DFT results

- the reaction Ti(NH3)Br4* → Ti(NH3)Br3* + Br* on N/Ti-terminated TiN(100): optB88-vdW//rev-vdW-DF2 (remark: the same calculation in rev-vdW-DF2 missed its lab check) activation barrier relative to the adsorbed reactant 0.73 eV
- splitting of SiClCH3* into co-products CH3* and SiCl* on the (110) face of molybdenum: optB88-vdW//rev-vdW-DF2 (remark: the same calculation in rev-vdW-DF2 missed its lab check) activation barrier relative to the adsorbed reactant 0.44 eV
- H-transfer step from adsorbed CH$_3$N(CH)CH$_2$ to the Ir(111) surface, CH$_3$N(CH)CH$_2$* → CH$_3$N(CH)CH* + H*: RPBE//rev-vdW-DF2 activation barrier relative to the adsorbed reactant 0.34 eV
- Co(CH$_2$CCH$_2$)(CO)$_3$* dissociation into Co(CO)$_3$* and CH$_2$CCH$_2$* on Co(0001): r2SCAN+rVV10//rev-vdW-DF2 (remark: the same calculation in rev-vdW-DF2 missed its lab check; its magnetic state may differ from rev-vdW-DF2's) activation barrier relative to the adsorbed reactant 0.51 eV